Task: estimate the HSE06 on r²SCAN geometries result for an In atom (bonded to 5 O at 2.14 to 2.20 Å) in non-crystalline InGaZnO₄ formed by cooling at 270 kelvin per picosecond (undefected host, quenched structure no. 2) (remark: such values missed their lab check, which had only other elements; a learned potential made the glass).
Answer: quadrupole coupling constant C_Q of ¹¹⁵In 314 MHz